Simulation summary

Crystal; System; Method; Remark; Hf 4f7/2 chemical shift referenced to the substrate's own Hf 4f7/2 line [eV]
OH-terminated m-HfO₂(1̄11) (terminal OH: 2.3 nm⁻², bridging OH: 2.3 nm⁻²); "surface Hf atom (bonded to 6 O, and to O of the adsorbate; 1.6 Å below the adsorbate-free surface's top heavy atom; one of 2 alike) beside intact adsorbed RuO4, coverage = 0.76/nm2"; HSE06 ΔSCF on r2SCAN+rVV10 geometries; "its lab check passed, but had no case like this; less sure for a transition metal in a compound"; -0.02